Relaxed structures from a DFT study of a regular Si-O bond near the interface of SiO2 on the polar faces of 4H-SiC (model 4)

They can include metastable forms and reference structures, such as a clean host or a free molecule. Learned potentials proposed many of the starting structures, and made any amorphous part.

A reaction's end (C92H10O63Si118), relaxed in r2SCAN:
283
Lattice="11.0972 0 0 -0.4268 11.089 0 -0.2095 -0.4619 25.8273" pbc="T T T"
C 10.214 9.21 0.543
C 8.889 4.117 0.648
C 1.647 0.389 0.708
C 9.741 1.12 0.717
C 6.719 1.913 0.696
C 0.765 3.325 0.713
C 7.178 9.959 0.677
C 4.182 10.661 0.739
C 3.773 2.572 0.829
C 5.927 4.713 0.815
C 2.95 5.531 0.781
C -0.041 6.275 0.759
C 8.047 7.028 0.788
C 5.072 7.733 0.824
C 2.182 8.557 0.763
Si 6.318 0.147 1.255
Si 0.354 1.604 1.344
Si 8.456 2.369 1.303
Si 10.597 4.566 1.343
Si 1.682 6.784 1.305
Si 9.771 7.517 1.305
Si 0.804 9.743 1.306
Si 8.921 10.456 1.251
Si 3.351 0.838 1.373
Si 2.482 3.814 1.356
Si 7.632 5.301 1.376
Si 4.648 6.003 1.364
Si 6.773 8.235 1.379
Si 5.449 3.054 1.519
Si 3.843 8.967 1.513
C 6.353 0.127 3.194
C 0.366 1.598 3.233
C 8.475 2.349 3.214
C 10.606 4.558 3.236
C 1.664 6.789 3.219
C 9.767 7.524 3.214
C 0.796 9.724 3.211
C 8.914 10.461 3.177
C 3.357 0.846 3.263
C 2.493 3.813 3.254
C 7.629 5.294 3.265
C 4.659 6.017 3.265
C 6.779 8.256 3.264
C 3.812 8.985 3.346
C 5.481 3.06 3.351
Si 9.753 1.103 3.84
Si -0.051 6.291 3.847
Si 10.185 9.238 3.846
Si 7.205 9.985 3.846
Si 1.644 0.362 3.863
Si 6.784 1.832 3.885
Si 3.762 2.574 3.908
Si 0.786 3.325 3.869
Si 8.908 4.062 3.876
Si 5.929 4.799 3.912
Si 2.934 5.542 3.865
Si 8.065 7.025 3.873
Si 5.088 7.742 3.914
Si 2.077 8.498 3.881
Si 4.232 10.726 3.892
C 9.752 1.103 5.741
C -0.058 6.285 5.74
C 10.182 9.244 5.739
C 7.203 9.986 5.746
C 1.646 0.367 5.751
C 6.783 1.839 5.773
C 3.777 2.581 5.779
C 0.788 3.323 5.753
C 8.908 4.058 5.763
C 5.929 4.802 5.785
C 2.931 5.546 5.751
C 8.057 7.022 5.763
C 5.077 7.756 5.786
C 2.072 8.503 5.762
C 4.226 10.726 5.773
Si 8.055 0.609 6.406
Si 5.072 1.357 6.407
Si 2.069 2.096 6.391
Si 10.183 2.824 6.395
Si 7.207 3.566 6.41
Si 4.212 4.312 6.39
Si 1.22 5.051 6.376
Si 9.335 5.787 6.389
Si 6.351 6.527 6.412
Si 3.36 7.269 6.392
Si 0.361 8.011 6.382
Si 8.477 8.752 6.386
Si 5.503 9.489 6.405
Si 2.508 10.231 6.386
Si 10.607 10.966 6.38
C -0.061 -0.118 8.274
C 8.05 0.61 8.309
C 5.073 1.358 8.295
C 2.075 2.107 8.275
C 10.185 2.821 8.297
C 7.208 3.568 8.306
C 4.217 4.312 8.27
C 1.221 5.053 8.264
C 9.328 5.787 8.284
C 6.338 6.529 8.298
C 3.359 7.271 8.28
C 0.357 8.013 8.274
C 8.47 8.751 8.284
C 5.498 9.492 8.305
C 2.509 10.234 8.274
Si 1.653 0.384 8.886
Si 9.754 1.094 8.934
Si 6.773 1.848 8.941
Si 3.789 2.593 8.895
Si 0.795 3.336 8.91
Si 8.919 4.061 8.932
Si 5.917 4.799 8.915
Si 2.934 5.537 8.884
Si -0.059 6.281 8.893
Si 8.041 7.022 8.908
Si 5.063 7.769 8.927
Si 2.073 8.504 8.884
Si 10.174 9.252 8.902
Si 4.213 10.724 8.923
Si 7.203 9.977 8.95
C 1.657 0.399 10.753
C 9.747 1.086 10.837
C 6.77 1.853 10.839
C 3.797 2.596 10.767
C 0.798 3.343 10.801
C 8.929 4.061 10.832
C 5.914 4.799 10.8
C 2.94 5.526 10.752
C -0.053 6.284 10.771
C 8.032 7.018 10.784
C 5.053 7.779 10.826
C 2.064 8.503 10.753
C 10.172 9.254 10.787
C 4.209 10.73 10.816
C 7.199 9.975 10.866
Si 3.361 0.9 11.414
Si 0.364 1.612 11.404
Si 2.525 3.801 11.414
Si 7.623 5.286 11.42
Si 4.627 6.037 11.407
Si 1.671 6.759 11.366
Si 9.749 7.513 11.367
Si 3.736 9.011 11.435
Si 0.798 9.763 11.356
Si 6.343 0.129 11.48
Si 8.483 2.334 11.47
Si 5.472 3.084 11.463
Si 10.641 4.587 11.477
Si 6.77 8.245 11.484
Si 8.905 10.447 11.53
C 1.718 6.707 13.22
C 9.733 7.507 13.2
C 0.821 9.815 13.196
C 3.391 1.063 13.322
C 0.347 1.618 13.26
C 2.64 3.686 13.316
C 7.613 5.247 13.294
C 4.617 6.057 13.283
C 3.68 9.052 13.338
C 6.33 0.139 13.381
C 8.468 2.327 13.374
C 5.32 3.063 13.405
C 6.762 8.218 13.428
C 10.686 4.608 13.451
C 8.9 10.413 13.571
C 3.77 2.6 13.786
Si 1.665 0.433 13.854
Si 0.872 3.291 13.949
Si 8.929 4.053 13.942
Si 5.873 4.853 13.939
Si 2.967 5.466 13.9
Si 0.018 6.484 13.95
Si 8.106 6.95 13.924
Si 4.97 7.797 13.885
Si 1.899 8.458 13.913
Si 4.152 10.793 13.927
Si 9.781 1.103 14.001
Si 6.731 1.879 14.008
Si 10.339 9.115 13.964
Si 7.102 9.954 14.104
H 3.732 2.589 14.879
C 0.401 8.036 15.163
O 1.506 0.459 15.503
O 5.931 5.195 15.546
O 2.969 5.362 15.539
O 8.447 6.693 15.534
O 4.728 7.931 15.494
O 10.062 1.209 15.633
O 6.922 1.948 15.642
O 0.892 3.029 15.595
O 8.857 4.09 15.579
O 4.134 10.761 15.573
O 6.662 9.943 15.73
H 5.533 7.805 16.039
Si 0.477 1.548 16.164
H 0.423 8.097 16.244
Si 8.745 5.404 16.51
Si 5.302 10.301 16.593
Si 6.094 5.881 17.009
Si 3.068 5.456 17.139
Si 6.662 1.9 17.232
O 10.179 5.575 17.215
O 6.554 7.443 17.217
O 5.497 2.987 17.534
O 7.49 5.181 17.543
O 6.048 0.456 17.567
O 4.567 5.975 17.591
O 1.71 6.253 17.567
H 5.914 7.959 17.735
O 0.588 1.451 17.752
O 4.749 9.286 17.786
O 3.116 4.06 17.968
O 7.944 1.984 18.23
Si 0.2 6.195 18.18
O -0.316 7.7 18.537
Si 4.442 3.434 18.68
O -0.549 10.348 19.106
Si 0.235 0.856 19.205
Si 4.546 9.675 19.367
O 3.804 2.234 19.493
O 0.237 5.213 19.49
O 3.87 -0.275 19.598
Si 0.006 8.902 19.58
O 5.379 4.295 19.714
O 1.609 8.925 19.733
O 10.09 1.741 19.767
Si 8.475 1.949 19.777
O 5.973 10.04 19.962
O 1.55 0.975 20.147
O 4.076 8.383 20.231
Si 3.161 1.003 20.263
O 2.396 6.43 20.297
O 7.918 3.358 20.397
Si 2.575 8.004 20.645
O 7.962 0.756 20.764
Si 1.196 5.427 20.755
Si 6.442 3.867 20.877
O 8.243 9.256 20.915
O 10.573 8.466 21.05
Si 7.067 10.337 21.08
O 1.887 4.128 21.436
O 5.803 2.576 21.61
O 8.581 6.737 21.725
O 3.573 1.164 21.829
Si 9.157 8.25 21.776
O 6.551 5.123 21.886
O 0.443 6.162 21.991
O 2.149 8.223 22.21
Si 4.575 2.188 22.565
O 6.533 10.047 22.585
Si 7.498 6.096 22.754
Si 2.486 4.382 22.942
O 3.853 3.563 23.026
Si 1.393 7.023 23.022
O 2.62 5.967 23.332
O 6.639 7.365 23.377
O 9.191 8.578 23.379
Si 6.244 8.932 23.732
O 5.216 1.532 23.908
O 8.249 5.172 23.895
O 4.637 9.018 23.951
O 2.975 -0.345 24.142
O 0.995 1.43 24.109
O 7.667 2.543 24.052
O 10.133 3.261 24.094
O 1.493 3.921 24.102
O 0.313 7.456 24.149
O -0.009 10.055 24.067
Si 10.372 8.68 24.5
Si 8.662 3.728 24.583
Si 1.477 0.002 24.679
Si 0.481 2.844 24.697
Si 6.289 2.272 24.874
Si 3.466 9.62 24.876
O 7.039 9.462 25.046
O 5.764 3.836 25.224
O 2.443 8.33 25.198
H 9.537 0.674 25.444
H 2.778 5.083 25.519
H -0.253 5.796 25.491
H 7.797 6.563 25.525
H 3.63 2.125 25.563
H 4.802 7.274 25.558

A reaction's end (C92H10O63Si118), relaxed in HSE06:
283
Lattice="11.0972 0 0 -0.4268 11.089 0 -0.2095 -0.4619 25.8273" pbc="T T T"
C 10.215 9.209 0.567
C 1.643 0.39 0.731
C 9.737 1.121 0.733
C 6.709 1.916 0.701
C 0.76 3.328 0.726
C 8.883 4.122 0.661
C 7.175 9.959 0.683
C 3.769 2.572 0.847
C 5.921 4.712 0.821
C 2.945 5.532 0.795
C -0.042 6.279 0.78
C 8.046 7.029 0.809
C 5.07 7.734 0.844
C 2.185 8.562 0.777
C 4.179 10.663 0.763
Si 6.317 0.149 1.268
Si 8.449 2.372 1.309
Si 1.682 6.789 1.323
Si 9.77 7.518 1.326
Si 0.804 9.742 1.326
Si 8.919 10.454 1.266
Si 3.348 0.839 1.393
Si 0.35 1.606 1.359
Si 2.478 3.815 1.37
Si 10.593 4.568 1.355
Si 7.626 5.302 1.391
Si 4.646 6.003 1.377
Si 6.771 8.238 1.397
Si 5.445 3.055 1.532
Si 3.842 8.969 1.533
C 6.353 0.126 3.204
C 0.366 1.597 3.246
C 8.473 2.348 3.221
C 10.605 4.556 3.247
C 1.665 6.79 3.233
C 9.767 7.523 3.231
C 0.797 9.723 3.227
C 8.914 10.459 3.19
C 3.357 0.844 3.279
C 2.492 3.811 3.267
C 7.627 5.292 3.277
C 4.659 6.015 3.276
C 6.779 8.255 3.278
C 5.48 3.058 3.364
C 3.812 8.984 3.364
Si 9.752 1.102 3.846
Si 1.644 0.36 3.874
Si 6.784 1.831 3.893
Si 3.761 2.571 3.919
Si 0.785 3.323 3.877
Si 8.906 4.06 3.881
Si 5.928 4.796 3.921
Si 2.935 5.54 3.873
Si -0.05 6.29 3.856
Si 8.065 7.023 3.882
Si 5.089 7.74 3.923
Si 2.078 8.497 3.893
Si 10.186 9.238 3.858
Si 7.206 9.984 3.855
Si 4.233 10.725 3.903
C 9.755 1.101 5.745
C -0.054 6.282 5.747
C 10.186 9.241 5.749
C 1.649 0.363 5.761
C 6.785 1.835 5.78
C 3.779 2.575 5.79
C 0.789 3.319 5.76
C 8.909 4.053 5.768
C 5.93 4.797 5.792
C 2.934 5.541 5.758
C 8.059 7.018 5.768
C 5.079 7.752 5.794
C 2.075 8.5 5.772
C 7.205 9.983 5.753
C 4.228 10.722 5.782
Si 8.06 0.607 6.407
Si 5.075 1.35 6.416
Si 2.069 2.093 6.397
Si 10.185 2.821 6.399
Si 7.21 3.561 6.412
Si 4.214 4.306 6.393
Si 1.224 5.045 6.377
Si 9.338 5.781 6.388
Si 6.352 6.521 6.413
Si 3.362 7.264 6.395
Si 0.367 8.007 6.388
Si 8.48 8.748 6.386
Si 5.504 9.486 6.409
Si 2.512 10.227 6.394
Si 10.61 10.965 6.385
C -0.056 -0.117 8.277
C 8.058 0.608 8.303
C 5.078 1.345 8.308
C 2.076 2.102 8.28
C 10.188 2.819 8.301
C 7.212 3.561 8.308
C 4.22 4.3 8.271
C 1.226 5.044 8.261
C 9.333 5.779 8.278
C 6.34 6.521 8.294
C 3.362 7.262 8.28
C 0.367 8.008 8.28
C 8.477 8.747 8.279
C 5.504 9.486 8.307
C 2.515 10.228 8.284
Si 1.659 0.379 8.89
Si 9.757 1.094 8.938
Si 6.783 1.84 8.94
Si 3.791 2.58 8.894
Si 0.796 3.332 8.914
Si 8.921 4.058 8.932
Si 5.92 4.79 8.909
Si 2.938 5.526 8.877
Si -0.053 6.269 8.882
Si 8.047 7.014 8.889
Si 5.064 7.761 8.918
Si 2.085 8.499 8.891
Si 10.183 9.251 8.892
Si 7.212 9.978 8.936
Si 4.218 10.709 8.938
C 2.943 5.511 10.742
C 1.667 0.392 10.758
C 9.751 1.09 10.843
C 6.785 1.842 10.836
C 3.796 2.573 10.762
C 0.796 3.34 10.809
C 8.928 4.063 10.835
C 5.915 4.783 10.791
C -0.047 6.268 10.753
C 8.041 7.013 10.756
C 5.06 7.763 10.811
C 2.086 8.494 10.767
C 10.188 9.257 10.769
C 7.213 9.98 10.838
C 4.217 10.703 10.844
Si 1.672 6.747 11.345
Si 9.766 7.512 11.318
Si 3.371 0.879 11.429
Si 0.372 1.605 11.405
Si 5.474 3.057 11.438
Si 2.528 3.784 11.407
Si 7.617 5.286 11.407
Si 4.63 6.024 11.388
Si 6.779 8.251 11.424
Si 0.815 9.755 11.351
Si 6.356 0.119 11.476
Si 8.489 2.344 11.486
Si 10.632 4.582 11.49
Si 3.764 8.974 11.478
Si 8.919 10.445 11.515
C 9.759 7.509 13.133
C 1.71 6.691 13.185
C 0.857 9.805 13.191
C 3.411 1.036 13.346
C 0.357 1.611 13.26
C 2.648 3.659 13.306
C 7.579 5.274 13.288
C 4.611 6.027 13.257
C 6.785 8.244 13.314
C 6.354 0.123 13.376
C 8.472 2.358 13.408
C 5.313 3.008 13.354
C 10.663 4.61 13.49
C 3.74 8.973 13.45
C 8.927 10.411 13.54
C 3.785 2.574 13.768
Si 8.108 7.014 13.805
Si 1.676 0.424 13.86
Si 5.825 4.771 13.877
Si 2.944 5.454 13.861
Si 0.013 6.479 13.919
Si 5.094 7.705 13.919
Si 1.908 8.424 13.913
Si 10.362 9.103 13.925
Si 9.789 1.107 13.993
Si 6.738 1.863 14.003
Si 0.871 3.283 13.95
Si 8.878 4.115 14.008
Si 7.138 9.939 14.049
Si 4.194 10.754 13.966
H 3.767 2.59 14.86
C 0.391 8.012 15.132
O 8.437 6.984 15.42
O 1.502 0.449 15.505
O 5.673 4.891 15.506
O 2.831 5.419 15.491
O 5.373 7.494 15.534
O 10.063 1.209 15.623
O 6.929 1.923 15.632
O 0.89 3.018 15.592
O 8.623 4.359 15.633
O 4.249 10.662 15.606
O 6.754 9.857 15.682
Si 0.475 1.54 16.164
H 0.395 8.071 16.213
Si 8.469 5.749 16.475
Si 5.606 6.193 16.482
Si 5.437 10.212 16.62
Si 2.901 5.475 17.1
H 7.987 8.959 17.14
Si 6.72 1.85 17.23
O 7.047 6.031 17.276
O 9.781 5.758 17.399
O 1.446 6.065 17.508
O 4.308 6.249 17.451
O 6.232 0.365 17.564
O 5.523 2.872 17.567
O 0.571 1.469 17.75
O 4.843 9.207 17.768
O 3.202 4.098 17.89
O 8.025 8.861 18.095
O 8.002 2.025 18.213
Si -0.01 6.21 18.223
H 7.596 8.022 18.268
O -0.282 7.769 18.542
Si 4.477 3.434 18.65
O 10.514 10.404 19.13
Si 0.239 0.892 19.218
Si 4.548 9.636 19.32
O 3.895 -0.257 19.452
O 3.77 2.291 19.493
O 0.042 5.249 19.544
Si -0.035 8.963 19.598
O 5.402 4.318 19.667
O 10.109 1.786 19.796
Si 8.49 1.965 19.774
O 1.561 9.034 19.789
O 1.58 0.986 20.121
O 5.891 10.037 20.061
Si 3.196 0.986 20.196
O 2.229 6.483 20.232
O 4 8.37 20.178
O 7.916 3.375 20.381
Si 2.505 8.034 20.628
O 7.952 0.762 20.73
Si 1.068 5.468 20.758
Si 6.441 3.893 20.851
O 8.204 9.271 20.988
O 10.533 8.485 21.052
Si 7.037 10.358 21.105
O 1.788 4.168 21.405
O 5.804 2.608 21.589
O 8.567 6.748 21.738
O 3.646 1.096 21.761
Si 9.136 8.261 21.805
O 6.543 5.144 21.867
O 0.376 6.188 22.031
O 2.135 8.208 22.211
Si 4.572 2.179 22.515
O 6.528 10.1 22.633
Si 7.477 6.11 22.755
O 3.787 3.532 22.927
Si 2.433 4.371 22.895
Si 1.376 7.021 23.027
O 2.589 5.946 23.305
O 6.627 7.388 23.373
O 9.202 8.555 23.411
Si 6.238 8.954 23.745
O 5.199 1.574 23.89
O 8.214 5.177 23.902
O 4.634 9.031 23.979
O 0.961 1.419 24.135
O 7.655 2.553 24.073
O 10.12 3.278 24.113
O 1.487 3.897 24.089
O -0.012 10.05 24.096
O 2.966 -0.341 24.172
O 0.336 7.46 24.187
Si 10.38 8.672 24.525
Si 8.646 3.741 24.594
Si 1.467 0.001 24.704
Si 0.466 2.844 24.706
Si 6.269 2.285 24.877
Si 3.461 9.626 24.902
O 7.032 9.447 25.072
O 5.745 3.84 25.248
O 2.449 8.335 25.236
H 9.537 0.672 25.462
H 2.767 5.079 25.532
H -0.252 5.806 25.513
H 7.799 6.561 25.546
H 3.629 2.118 25.582
H 4.801 7.284 25.58

A reaction's end (C92H10O63Si118), relaxed in HSE06:
283
Lattice="11.0972 0 0 -0.4268 11.089 0 -0.2095 -0.4619 25.8273" pbc="T T T"
C 10.215 9.211 0.555
C 1.645 0.393 0.73
C 9.739 1.126 0.732
C 6.716 1.92 0.711
C 0.763 3.33 0.733
C 8.888 4.124 0.665
C 7.175 9.962 0.664
C 3.772 2.576 0.849
C 5.928 4.716 0.827
C 2.948 5.536 0.8
C -0.039 6.282 0.778
C 8.047 7.031 0.807
C 5.069 7.737 0.842
C 2.184 8.565 0.777
C 4.181 10.665 0.76
Si 6.319 0.15 1.264
Si 8.455 2.375 1.317
Si 1.683 6.793 1.325
Si 9.771 7.522 1.322
Si 0.803 9.746 1.324
Si 8.918 10.458 1.256
Si 3.35 0.842 1.392
Si 0.352 1.608 1.362
Si 2.481 3.819 1.374
Si 10.597 4.572 1.359
Si 7.63 5.306 1.397
Si 4.649 6.006 1.38
Si 6.772 8.242 1.39
Si 5.448 3.059 1.537
Si 3.842 8.972 1.533
C 6.354 0.13 3.201
C 0.365 1.602 3.247
C 8.475 2.355 3.225
C 10.605 4.562 3.249
C 1.664 6.795 3.234
C 9.766 7.528 3.227
C 0.794 9.728 3.225
C 8.912 10.463 3.182
C 3.356 0.849 3.278
C 2.492 3.817 3.269
C 7.628 5.298 3.281
C 4.659 6.02 3.278
C 6.778 8.261 3.273
C 5.481 3.064 3.367
C 3.811 8.989 3.363
Si 9.751 1.106 3.847
Si 1.643 0.365 3.873
Si 6.785 1.836 3.893
Si 3.761 2.578 3.919
Si 0.785 3.329 3.879
Si 8.907 4.066 3.886
Si 5.929 4.803 3.924
Si 2.934 5.547 3.875
Si -0.052 6.296 3.857
Si 8.064 7.03 3.882
Si 5.089 7.746 3.923
Si 2.076 8.503 3.893
Si 10.183 9.243 3.855
Si 7.205 9.989 3.853
Si 4.233 10.73 3.901
C 9.751 1.106 5.746
C -0.058 6.289 5.748
C 10.18 9.248 5.745
C 1.645 0.37 5.758
C 6.784 1.841 5.779
C 3.776 2.585 5.787
C 0.787 3.327 5.761
C 8.908 4.062 5.771
C 5.928 4.806 5.794
C 2.931 5.549 5.759
C 8.056 7.026 5.77
C 5.077 7.759 5.794
C 2.071 8.507 5.771
C 7.202 9.989 5.751
C 4.226 10.73 5.779
Si 8.055 0.612 6.41
Si 5.072 1.36 6.41
Si 2.068 2.1 6.394
Si 10.183 2.827 6.399
Si 7.207 3.568 6.414
Si 4.212 4.316 6.394
Si 1.22 5.055 6.38
Si 9.334 5.79 6.393
Si 6.351 6.53 6.417
Si 3.36 7.273 6.396
Si 0.36 8.015 6.386
Si 8.476 8.755 6.39
Si 5.503 9.492 6.409
Si 2.509 10.235 6.389
Si 10.606 10.97 6.383
C -0.062 -0.115 8.274
C 8.049 0.611 8.31
C 5.073 1.361 8.295
C 2.075 2.111 8.275
C 10.185 2.823 8.299
C 7.208 3.571 8.309
C 4.217 4.315 8.271
C 1.221 5.056 8.265
C 9.328 5.79 8.286
C 6.337 6.532 8.3
C 3.359 7.274 8.281
C 0.356 8.017 8.274
C 8.469 8.754 8.285
C 5.498 9.495 8.306
C 2.509 10.238 8.274
Si 1.653 0.388 8.881
Si 9.753 1.096 8.933
Si 6.774 1.851 8.939
Si 3.789 2.596 8.891
Si 0.795 3.339 8.908
Si 8.919 4.064 8.93
Si 5.917 4.801 8.914
Si 2.934 5.539 8.882
Si -0.058 6.284 8.89
Si 8.039 7.025 8.905
Si 5.062 7.772 8.926
Si 2.072 8.508 8.88
Si 10.173 9.255 8.899
Si 4.214 10.728 8.919
Si 7.202 9.979 8.95
C 1.657 0.402 10.745
C 2.94 5.527 10.748
C 2.063 8.506 10.746
C 9.746 1.086 10.833
C 6.771 1.856 10.833
C 3.797 2.599 10.759
C 0.798 3.346 10.797
C 8.931 4.064 10.828
C 5.914 4.801 10.798
C -0.052 6.287 10.765
C 8.029 7.022 10.78
C 5.05 7.781 10.823
C 10.171 9.257 10.781
C 4.21 10.734 10.808
C 7.198 9.974 10.864
Si 0.798 9.766 11.343
Si 3.361 0.904 11.404
Si 0.364 1.614 11.394
Si 2.526 3.802 11.407
Si 7.624 5.288 11.41
Si 4.626 6.04 11.403
Si 1.672 6.761 11.357
Si 9.749 7.516 11.353
Si 3.735 9.017 11.426
Si 6.343 0.131 11.471
Si 8.484 2.337 11.462
Si 5.471 3.084 11.454
Si 10.643 4.591 11.472
Si 6.763 8.245 11.482
Si 8.903 10.447 11.528
C 0.346 1.62 13.248
C 1.724 6.707 13.207
C 9.732 7.51 13.183
C 0.82 9.821 13.18
C 3.393 1.077 13.307
C 2.646 3.68 13.306
C 7.616 5.25 13.284
C 4.617 6.057 13.277
C 3.674 9.063 13.321
C 6.333 0.141 13.367
C 8.47 2.33 13.363
C 5.314 3.058 13.39
C 10.691 4.615 13.442
C 6.749 8.213 13.432
C 8.897 10.408 13.561
Si 1.667 0.439 13.838
C 3.772 2.6 13.765
Si 0.874 3.289 13.936
Si 8.934 4.058 13.923
Si 5.872 4.845 13.916
Si 2.969 5.461 13.892
Si 0.022 6.491 13.928
Si 8.106 6.954 13.898
Si 4.946 7.799 13.897
Si 1.9 8.463 13.893
Si 10.342 9.118 13.942
Si 4.153 10.804 13.91
Si 9.781 1.101 13.985
Si 6.732 1.88 13.993
Si 7.091 9.952 14.091
H 3.736 2.588 14.856
C 0.401 8.04 15.135
O 1.505 0.459 15.484
O 5.946 5.157 15.525
O 2.97 5.347 15.528
O 8.46 6.724 15.529
O 4.578 7.929 15.477
O 4.15 10.798 15.549
O 10.063 1.202 15.613
O 6.938 1.945 15.623
O 0.885 3.021 15.579
O 8.857 4.11 15.56
O 6.639 9.903 15.712
Si 0.474 1.541 16.146
H 5.266 7.835 16.167
H 0.433 8.1 16.216
Si 8.766 5.412 16.494
Si 5.279 10.291 16.591
H 7.32 7.757 16.735
Si 6.1 5.901 16.955
Si 3.096 5.453 17.125
O 6.463 7.493 17.078
Si 6.695 1.879 17.214
O 10.198 5.582 17.194
O 6.112 0.431 17.549
O 5.531 2.959 17.529
O 7.508 5.259 17.53
O 4.594 5.992 17.555
O 1.73 6.23 17.565
O 0.571 1.44 17.735
O 4.625 9.338 17.749
O 3.167 4.06 17.951
O 7.976 1.985 18.209
Si 0.221 6.185 18.172
O -0.302 7.69 18.52
Si 4.473 3.409 18.667
O -0.532 10.331 19.085
Si 0.245 0.839 19.192
Si 4.541 9.63 19.343
O 3.817 2.208 19.463
O 0.23 5.206 19.482
Si 0.016 8.889 19.57
O 3.91 -0.299 19.692
O 5.402 4.271 19.701
O 1.613 8.908 19.725
O 10.091 1.698 19.772
Si 8.478 1.921 19.763
O 5.993 9.949 19.918
O 1.567 0.964 20.118
O 4.069 8.339 20.21
Si 3.178 0.998 20.27
O 2.375 6.412 20.303
O 7.928 3.33 20.389
Si 2.573 7.984 20.638
O 7.92 0.729 20.721
Si 1.174 5.417 20.759
Si 6.461 3.858 20.869
O 8.262 9.268 20.925
O 10.572 8.454 21.033
Si 7.047 10.304 21.052
O 1.853 4.12 21.451
O 5.813 2.585 21.619
O 8.581 6.749 21.739
O 3.555 1.219 21.837
Si 9.165 8.256 21.781
O 6.578 5.122 21.866
O 0.418 6.158 21.987
O 2.14 8.207 22.199
Si 4.578 2.223 22.568
O 6.505 10.019 22.56
Si 7.496 6.099 22.755
Si 2.474 4.381 22.943
O 3.867 3.609 23.005
Si 1.373 7.018 23.007
O 2.587 5.962 23.335
O 6.631 7.361 23.381
O 9.206 8.585 23.381
Si 6.231 8.927 23.73
O 5.207 1.574 23.919
O 8.236 5.177 23.905
O 4.629 9.019 23.975
O 0.959 1.418 24.137
O 7.67 2.55 24.079
O 10.137 3.289 24.117
O 1.521 3.885 24.118
O 0.315 7.454 24.149
O 0.001 10.049 24.088
O 2.973 -0.339 24.17
Si 10.378 8.677 24.509
Si 8.661 3.741 24.601
Si 1.473 0.003 24.703
Si 0.477 2.844 24.715
Si 6.287 2.289 24.892
Si 3.46 9.623 24.9
O 7.024 9.455 25.047
O 2.435 8.341 25.232
O 5.77 3.846 25.255
H 9.539 0.685 25.461
H 2.77 5.088 25.539
H -0.248 5.808 25.512
H 7.799 6.556 25.544
H 3.634 2.126 25.585
H 4.795 7.283 25.578
